Simulation summary

Crystal, System, Functional, Remark, log10 of the uptake selectivity for Mo(110) over Si3N4 (ratio of rates) at 150 °C, log10 of the uptake selectivity for Mo(110) over Si3N4 (ratio of rates) at 250 °C, log10 of the uptake selectivity for Mo(110) over Si3N4 (ratio of rates) at 350 °C
bare Mo(110) versus amorphous Si3N4 with 4.3 NH2 and 4.3 NH per nm², "initial uptake of tetrakis(dimethylamido)molybdenum after the inhibitor aniline (100 Pa; a layer with a one-molecule gap in each cell wherever it stays), precursor at 10 Pa", transition-state theory on optB88-vdW//r2SCAN+rVV10 (no better than guessing on published processes), "r2SCAN+rVV10 missed its lab check on sticking probabilities; first steps on ideal surfaces, not a film's selectivity; one patch of a glass that a learned potential made; the reference surface relaxed to a lower form; the slab has a lower form; this approach missed its lab check on selectivity; uptake on Mo(110) may be too high", 3.3, 2.4, 1.6